formula & space group & system & functional & remark & result \\
\hline
gaseous SiMe3(dmae) & - & name: (2-dimethylaminoethoxy)trimethylsilane & ωB97M-V//ωB97X-D3(BJ) & - & change in the cation's energy on relaxing from the neutral's geometry -0.98 eV \\
wurtzite CdS & P63mc & interstitial Mg & r2SCAN+rVV10 & - & Bader charge of the Mg atom (defect charge +2) 1.71 e \\
InGaZnO$_4$ (IGZO) & P2/m, No. 10 & V$_{Ga}$-Si$_{Ga}$, Ga and Zn ordered in rows, charge -1, spin 1/2, about C1 symmetry, nucleus: O with 2 Ga at 1.89 to 2.20 Å and 2 Zn at 1.98 to 1.99 Å, 2.55 Å from the atom with the most spin & r2SCAN on HSE06 geometries & this charge is never the stable one; the sign means little, as η is near 1 & quadrupole coupling eQVzz/h of ¹⁷O 3.23 MHz \\
cubic boron arsenide & - & H$_{i}$ defect, q = -1 & r²SCAN & - & on-site force constant of H (softest direction) 5.1 eV/Å²; on-site force constant of H (intermediate direction) 5.1 eV/Å²; on-site force constant of H (stiffest direction) 20.6 eV/Å² \\
a free-standing (001) film of 6 cation layers cut from monoclinic (P21/c) Hf0.5Zr0.5O2 & - & Hf and Zr in alternate planes, with 2 HF taken up on each face per 27 Å² cell & r2SCAN+rVV10 & not checked against measurements & surface energy (mean of both faces, relative to the crystal and free HF at 0 K) -0.68 J/m²; energy relative to the bulk monoclinic (P21/c) phase and free HF at 0 K -186.5 meV per cation; energy of the crystal that it was cut from relative to the bulk monoclinic (P21/c) phase 0.4 meV per cation; energy change from the bare film (per HF taken up, negative if favorable) -2.158 eV \\
Lu$_2$CoGa$_8$ & P4/mmm, No. 123 & geometry optimized at the r²SCAN level & HSE06 & - & ballistic conductance per area (across the (001) plane) 0.351 ×10¹⁵ S/m²; ballistic conductance per area (across the (100) plane) 0.600 ×10¹⁵ S/m²; ballistic conductance per area (across the (110) plane) 0.626 ×10¹⁵ S/m²; ballistic conductance per area (across the (101) plane) 0.579 ×10¹⁵ S/m²; ballistic conductance per area (across the (111) plane) 0.611 ×10¹⁵ S/m² \\
polar o-phase of HfO$_2$ (Pca2₁) & - & (111) film at -1% in-plane biaxial strain, single-domain switching, polar and nonpolar (spacer) layers trading places & r2SCAN+rVV10 & another path to the same state is lower & volume per cation site (at the transition state) 34.32 Å³; calculated band gap (at the transition state) 5.35 eV \\
aqueous SiH$_3$-Br + HF reaction (Si-Br cleavage) & - & 3 added explicit waters, c(etchant) = 1 mol/L, along the associative path & ωB97M-V/C-PCM//B3LYP-D4 & this method missed its lab check; the change with temperature is unreliable & log10 of the Eyring rate per bond in s⁻¹ (80 °C, 1 mol/L of etchant) 7.3 \\
amorphous indium gallium oxide with an atomic In:Ga ratio of 1:1 & - & Ga atom (neighbours O at 1.80, 1.85 and 1.86 Å; nearest metal In at 2.95 Å; 1.65 Å from the defect) with the most spin in its sphere at an O vacancy (charge +1; the missing O was bonded to 2 In and 1 Ga; nearest metals Ga at 1.7 Å, In at 1.9 Å, In at 2.7 Å, Ga at 3.1 Å and Ga at 3.2 Å) & LAK on r2SCAN geometries & a learned potential made the glass; this form is never the stable one in HSE06 & net s spin on the atom (in its PAW sphere) 0.071 electrons; net p spin on the atom (in its PAW sphere) 0.094 electrons; net d spin on the atom (in its PAW sphere) 0.010 electrons \\
Sb atom inserted into amorphous Al$_2$O$_3$ & - & -1 charge state, Fermi level at the middle of the gap, averaged over supercells using the most stable site in each & HSE06 on r2SCAN geometries & not checked against measurements; a learned potential made the glass & solution energy (against a free Sb atom) 1.97 eV \\
cobalt–technetium neutral-atom pair in isolation & - & for the lowest-energy unrestricted determinant found & scalar-relativistic r2SCAN & - & net number of unpaired spins (1.5 Å apart) 4; net number of unpaired spins (1.6 Å apart) 4; net number of unpaired spins (1.8 Å apart) 4; net number of unpaired spins (2 Å apart) 6 \\
gas-phase reaction SbBr2 → SbBr + Br & - & - & ωB97M-V//PBE0-D3(BJ) & - & bond dissociation enthalpy at 298 K 251.3 kJ/mol; Gibbs energy of reaction at 298 K and 1 bar 220 kJ/mol; Gibbs energy of reaction at 500 K and 1 bar 197 kJ/mol; Gibbs energy of reaction at 700 K and 1 bar 175 kJ/mol \\
Al,W-codoped polar orthorhombic ZrO$_2$ (Pca2₁) with 6.25% Al and 3.12% W on the cation sites & - & σ = 0, single SQS configuration, Zr$_{29}$Al$_2$WO$_{64}$ & r2SCAN+rVV10 & - & density 6.006 g/cm³; effective polar phonon frequency 284 cm-1 \\
diamond cubic silicon & - & Zn$_{Si}$-Sb$_{Si}$, charge 0, spin 1/2, about Cs symmetry, nucleus: Si with 4 Si at 2.35 to 2.36 Å, 3.79 Å from the atom with the most spin, mean of 2 alike, the lower in isotropic coupling's size of 2 such & r2SCAN on HSE06 geometries & probably depends on the cell's size & net spin on the atom (in its Voronoi cell) 0.015 electrons \\
interstitial C atom at the asymmetric Σ75 interface joining (3 $\bar{4}$ 0) and (2 $\bar{1}$1 10) faces of fcc Ir grains, 52.2° misorientation & - & rank 82 among 160 sites, lowest MLIP energy first, solute density 0.9 nm⁻² & r²SCAN & - & shortest C-Ir distance 1.91 Å; Bader charge of the C solute -0.49 e; Voronoi volume of the C solute 11.7 Å³ \\
*CH$_3$C(CH)NH$_2$ → *CH$_3$C(CH)NH + *H on CoSi$_2$(111) (Si-terminated) & - & - & rev-vdW-DF2 & this method missed its lab check & activation barrier from the adsorbed reactant 0.80 eV \\
V/1H-MoSe$_2$ monolayer with one upper-face Se monovacancy (one V atom, no substrate) & - & adsorbed from above, 80-atom sheet supercell & HSE06+rVV10 on r2SCAN+rVV10 geometries & - & highest filled level relative to the vacuum (on the atom's side) -5.47 eV; lowest empty level relative to the vacuum (on the atom's side) -3.80 eV \\
Ir_5 adsorbed on TMS-functionalized α-cristobalite SiO$_2$(101) (2.4 O-TMS and 2.4 OH groups per nm²) & - & lowest-energy non-flat-lying structure & r2SCAN+rVV10 & may include a change of the surface itself; an atom lies within the surface & shortest Ir-Ir distance within the cluster 2.46 Å; shortest distance to a surface H atom 1.79 Å; net Bader charge on the cluster -0.05 e; net Hirshfeld spin moment on the cluster 2.8 μB; adhesion energy against the free cluster frozen in this shape (positive if bound) 3.34 eV \\
metal-ferroelectric-metal stack of (001)-oriented P4mm BaTiO$_3$ and Pt(001) electrodes at zero bias & - & 21 cation planes thick, ending in BaO, fcc Pt strained to fit the film, abrupt single-domain model, planes counted from the interface that the polarization points away from & r2SCAN+rVV10 & not checked against measurements & density of states at the Fermi level in cation plane 7 8.1e-07 per eV per cation; density of states at the Fermi level in cation plane 8 8.5e-06 per eV per cation; density of states at the Fermi level in cation plane 9 5.5e-08 per eV per cation; density of states at the Fermi level in cation plane 10 6.3e-07 per eV per cation; density of states at the Fermi level in cation plane 11 4.2e-09 per eV per cation; density of states at the Fermi level in cation plane 12 2e-07 per eV per cation \\
gas-phase reaction Zr(NEtMe)(OMe)3 → Zr(NHMe)(OMe)3 + C2H4 & - & - & transition-state theory on CCSD(T)//PBE0-D3(BJ) & not checked against measurements & log10 of the high-pressure rate constant in s⁻¹ (200 °C) -17.0; log10 of the high-pressure rate constant in s⁻¹ (300 °C) -11.6; log10 of the high-pressure rate constant in s⁻¹ (400 °C) -7.7 \\
rutile-phase TiO$_2$ containing 4 In and 4 Sb in place of Ti atoms per 8 formula units & - & lowest arrangement found, stress-free, space group P-421m, the ideal rutile cell's axes a ≤ b, single domain at 0 K and fixed strain & LDA & the same calculation in r2SCAN+rVV10 missed its lab check; the gap is narrow, which makes responses unsure; undoped rutile TiO2 comes out much too soft & mean static permittivity 12.9; static permittivity along a 14.3; static permittivity along b 14.3; static permittivity along c 10.0 \\
the gas-phase dissociation InMe2(iBu)⁻ → InMe(iBu) + CH3⁻ & - & - & ωB97M-V//ωB97X-D3(BJ) & not checked against measurements & dissociation energy at 0 K 2.97 eV \\
Al (aluminum) & Fm$\bar{3}$m, No. 225 & F$_{i}$ migration, p(F$_2$) = 1 bar, dilute-solution approximation, compound formation neglected & r2SCAN + harmonic transition-state theory & not checked against measurements; beyond the dilute limit, so only a formal value & log10 of the permeability in atoms/(m s) (100 °C) 39.4; log10 of the permeability in atoms/(m s) (400 °C) 30.1; log10 of the permeability in atoms/(m s) (800 °C) 25.8 \\
N in place of one Mo atom 4.6 Å below the Mo/Si-terminated tetragonal MoSi2(110) surface & - & N relaxes off the site & rev-vdW-DF2 & - & height of N above the clean surface's top atoms -4.82 Å; displacement of N from the lattice site 1.25 Å; distance from N to the nearest Si 1.76 Å; Bader charge of N -2.29 e; largest displacement of a host atom 0.40 Å \\